First-principles data

Q: What does HSE06 give for hexagonal TiNb₃S₆ [P6₃22, #182]?
A: The effective mass of electrons is 0.89 mₑ.

Task: estimate the r2SCAN+U result for NbWO4 [Cmmm].
Answer: effective mass of electrons 0.90 mₑ

Task: estimate the r²SCAN result for Ag2SnF8 [C2/m].
Answer: effective mass of electrons 4.60 mₑ

Task: estimate the r2SCAN+rVV10 result for trigonal Mg(NO₃)₂ [P3̄m1, #164].
Answer: effective mass of electrons 1.20 mₑ

Task: estimate the r²SCAN result for tetragonal NaLi₂NpS₄ [I4̄m2, #119].
Answer: effective mass of electrons 3.70 mₑ

Task: estimate the r²SCAN result for tetragonal Cd₄OF₆ [P4₂/nmc, #137].
Answer: effective mass of electrons 0.38 mₑ

Q: What does r2SCAN+rVV10 give for triclinic K₄SnSiSe₆ [P1, #1]?
A: The effective mass of electrons is 1.50 mₑ.

Task: estimate the r2SCAN+U+rVV10 result for CsMnInCl6 [P312].
Answer: effective mass of electrons 1.10 mₑ

Q: What does r2SCAN+rVV10 give for trigonal Nb₃SeCl₇ [P3m1, #156]?
A: The effective mass of electrons is 3.30 mₑ.

Task: estimate the r2SCAN+rVV10 result for triclinic C₁₀H₁₀N₂O₈S₂Zn [P1̄, #2].
Answer: effective mass of electrons 8.20 mₑ

Q: What does r2SCAN+rVV10 give for monoclinic Rb₂Pr₂PaSe₆ [C2/m, #12]?
A: The effective mass of electrons is 1.60 mₑ.

Task: estimate the r²SCAN result for tetragonal Ho₄Si₂O₇S₃ [I4₁/amd, #141].
Answer: effective mass of electrons 1.40 mₑ

Q: What does r2SCAN+rVV10 give for orthorhombic OsBr₂F₂ [Cmmm, #65]?
A: The effective mass of electrons is 4.40 mₑ.

Task: estimate the r2SCAN+rVV10 result for Cs3Rb2NaAs2 [P3m1].
Answer: effective mass of electrons 0.19 mₑ

Q: What does r²SCAN give for cubic Ba₄CuNb₃O₁₂ [Im3̄m, #229]?
A: The effective mass of electrons is 2.80 mₑ.

Q: What does r²SCAN give for monoclinic Mg₂ScNbN₄ [P2/m, #10]?
A: The effective mass of electrons is 0.37 mₑ.

Task: estimate the r²SCAN result for RbAgBe2F6 [C2/c].
Answer: effective mass of electrons 0.83 mₑ

Task: estimate the r²SCAN result for K2OsO2(OH)4 [I4/mmm].
Answer: effective mass of electrons 3.00 mₑ

Q: What does r²SCAN give for Al2SnO(BO3)2 [R32]?
A: The effective mass of electrons is 2.00 mₑ.

Task: estimate the r2SCAN+rVV10 result for orthorhombic Cm₂Se₂S [Cmcm, #63].
Answer: effective mass of electrons 0.50 mₑ

Q: What does r²SCAN give for trigonal CaMg₂As₂ [P3̄m1, #164]?
A: The effective mass of electrons is 0.41 mₑ.

Task: estimate the r²SCAN result for Dion–Jacobson RbCa₂Nb₃O₁₀.
Answer: effective mass of electrons 0.46 mₑ

Q: What does r²SCAN give for monoclinic NaMnPaN₃ [C2/m, #12]?
A: The effective mass of electrons is 2.00 mₑ.

Task: estimate the r2SCAN+rVV10 result for triclinic SrAg₂SiSe₃S [P1, #1].
Answer: effective mass of electrons 0.24 mₑ

Q: What does r²SCAN give for monoclinic K₃Sr₂NpO₆ [C2/m, #12]?
A: The effective mass of electrons is 15.00 mₑ.

Task: estimate the r²SCAN result for orthorhombic CuSe₂O₅ [Pbcn, #60].
Answer: effective mass of electrons 14.00 mₑ

Q: What does r2SCAN+rVV10 give for Rb2Ag2PuS4 [C2/m]?
A: The effective mass of electrons is 7.10 mₑ.

Q: What does r2SCAN+rVV10 give for rhombohedral BaGa₂Br₆ [R3, #146]?
A: The effective mass of electrons is 1.30 mₑ.

Task: estimate the r2SCAN+U+rVV10 result for triclinic W₂OF₈ [P1, #1].
Answer: effective mass of electrons 6.90 mₑ

Q: What does r2SCAN+U give for monoclinic Ca₃V₂Si₄O₁₄ [C2/c, #15]?
A: The effective mass of electrons is 13.00 mₑ.

Task: estimate the r2SCAN+rVV10 result for monoclinic C₁₀H₁₈O₇ [P2₁, #4].
Answer: effective mass of electrons 8.80 mₑ

Task: estimate the r²SCAN result for rhombohedral NiSc₇Cl₁₂ [R3̄, #148].
Answer: effective mass of electrons 2.30 mₑ